| Crystal | Symmetry | System | Functional | Remark | Result | experiment |
|---|---|---|---|---|---|---|
| Ga2AsSb | - | (11-20) film, about 8 Å thick ({110} on the underlying cubic axes) | LDA | - | EA 4.22 eV | - |
| In2Sb6Se6Te5S | - | two-dimensional structure | PBEsol | - | alloy formation energy referenced to the corresponding InSb3Se3Te3 and InSb3Se3S3 sheets 13.25 meV per atom | - |
| tetragonal silicon disulfide | - | - | HSE06 | - | calculated band-gap energy 4.34 eV | - |
| Li2GaAlTe4 | I-4, tetragonal | neutral Al_{Ga} defect, 32-atom cell | PBE0@PBE | - | calculated widest gap in the density of states around EF 3.130 eV; calculated occupied-unoccupied gap 3.130 eV | - |
| CoNiSi4 | P4/mmm | neutral Co-on-Ni antisite, 24-atom cell, from the pure elements | vdW-DF | doubtful: it includes the strain energy of another functional's geometry | ΔEf -0.32 eV | - |
| Li2CuO2 (lithium cuprate) | Immm, orthorhombic | F_{O} defect, 10% F | PBE0 | - | calculated occupied-unoccupied gap 1.612 eV; cell spin magnetic moment 4 Bohr magnetons; highest spin moment of any atom 0.668 Bohr magnetons | - |
| 2H-tin disulfide | P-3m1, trigonal | Br_{S} defect, under +1.6% of biaxial strain in the (0001) plane, 1 in 18 | PBE+D3(BJ) | - | energy of substitution -0.02 eV | - |
| GeCSi6(010) slab | Cm, monoclinic | 5.5 Å film | r²SCAN | doubtful: the cells may differ in a second way, such as a distortion that only some of them made, so their differences needn't come from the stated change | calculated band-gap energy 0.00 eV | - |
| Na5LiC6(010) slab | Imm2, orthorhombic | 12.1 Å film | r2SCAN+D3(BJ)-ATM | - | γ_surf 0.54 J/m^2 | - |
| NaCl-type potassium iodide | - | - | PW91 | - | calculated band-gap energy 3.86 eV | band gap 6.0 eV (rocksalt) |
| Li | Im-3m | neutral Li vacancy, 54-atom cell, from the pure elements | r²SCAN | doubtful: it includes the strain energy of another functional's geometry | ΔEf 0.55 eV | Li (bcc, Im-3m): vacancy formation energy 0.48 eV |
| Sn2S3Se | R-3m, rhombohedral | - | r²SCAN | - | volume per atom 24.6 Å3/atom | - |
| AlBN2 | P3m1, trigonal | C_{N} defect (next to 1 Al and 3 B), under -1% of biaxial strain in the (0001) plane, 12.5% C | PBEsol | - | cell length a 2.823 Å; lattice parameter c 4.731 Å; average distance from the dopant site to its 4 nearest neighbors 1.779 Å; relative variation of the volume per atom 1.050 % | - |
| A-type lutetium oxide(0001) slab | P-3m1, trigonal | 11.4 Å film | PBE+D3(BJ) | - | calculated band-gap energy 3.70 eV | bulk Lu2O3 (cubic, Ia-3): band gap 5.8 eV |
| zinc-blende aluminum arsenide(110) slab | - | 4.1 Å film | PBEsol+D3 | - | calculated band-gap energy 1.97 eV | bulk AlAs (F-43m): band gap 2.2 eV (0 K) |
| Na2BiNbO6 | Fm-3m, cubic | - | r²SCAN | doubtful | calculated band-gap energy 1.30 eV | - |
| YNbO4 (yttrium niobate) | P21, monoclinic | - | HSE06@PBE | - | calculated widest gap in the density of states around EF 4.501 eV; calculated occupied-unoccupied gap 4.501 eV | YNbO4 (C2/c): optical gap 4.3 eV (luminescence excitation spectrum) |
| TiMoN2(10-10) slab | P-3m1, trigonal | 7.4 Å film | PBEsol | - | density of states within about 0.2 eV of the Fermi energy 0.584 states/eV per atom | - |
| ScGa(110) slab | Pm-3m, cubic | 9.5 Å film | PBE | - | ⟨dNN⟩ 2.898 Å; slab thickness between the outermost nuclei 7.295 Å; minimum distance between any two atoms 2.887 Å | - |
| Ti3MoN2(100) slab | Imm2, orthorhombic | 4.1 Å film | LDA | - | ⟨dNN⟩ 2.018 Å; slab thickness between the outermost nuclei 2.621 Å; minimum distance between any two atoms 1.983 Å | - |
| fcc gold | - | neutral V_{Au} defect, 27-atom cell | PBE | - | mean outward relaxation of the nearest neighbours around the defect -0.054 Å; maximum atomic displacement in the host lattice 0.054 Å | - |
| osbornite (titanium nitride) | - | (001) slab, 8.5 Å film | PBE+rVV10L | doubtful: it includes the strain energy of another functional's geometry | γ_surf 1.65 J/m^2 | - |
| SiGe | Iba2 | neutral Ge interstitial, 32-atom cell | PBEsol | - | density of states within about 0.4 eV of the Fermi energy 0.256 states/eV per atom | - |
| GaP (gallium phosphide) | - | film, in (10-10) orientation,, about 10 Å thick, with Sb for the outermost P | PBE | - | WF 3.76 eV | - |
| Zr3WTiC5 | R3m, rhombohedral | neutral W_{Zr} defect (site 2 of 3), 30-atom cell | PBE | doubtful: the cells may differ in a second way, such as a distortion that only some of them made, so their differences needn't come from the stated change | density of states within about 0.4 eV of the Fermi energy 0.260 states/eV per atom | - |
| SnSi2CGe2 | Imm2 | (100) surface, 3.8 Å film | r2SCAN+rVV10 | - | ionization potential (IP) 5.15 eV | - |
| SnGeSe2 | P21/m | sheet, 3 layers | LDA | - | CBM effective mass 0.19 m0 | - |
| L11 NiCu | R-3m, rhombohedral | - | optB86b-vdW | - | density of states within about 0.2 eV of the Fermi energy 0.879 states/eV per atom; average Fermi velocity 3.425 10⁵ m/s; spin polarization near EF -18.00 %; highest spin moment of any atom 0.136 Bohr magnetons | - |
| BiSbI6 | - | two-dimensional structure | PBEsol | - | ionization potential (IP) 6.22 eV | - |
| cubic boron arsenide(110) slab | - | 10.2 Å film | r²SCAN | - | calculated band-gap energy 0.65 eV | BAs (cubic, F-43m): band gap 2.1 eV (single crystal, (110) face, approximate, interior of cleaved surface, p-type, possible tip-induced band bending, scanning tunnelling spectroscopy) |
| YInN2 | P4/mmm | (110) surface, 4.8 Å film | PW91 | doubtful: it includes the strain energy of another functional's geometry | γ_surf 0.73 J/m^2 | - |
| BiSbSe2Te | - | two-dimensional structure | HSE03 | - | calculated widest gap in the density of states around EF 1.189 eV; calculated occupied-unoccupied gap 1.189 eV | - |